DFT results

With SevenNet-0 (machine-learned potential), we obtain for rutile-type ZrO2 (P42/mnm) a relative total energy (Pca21 phase taken as zero) of 19.61 meV atom⁻¹.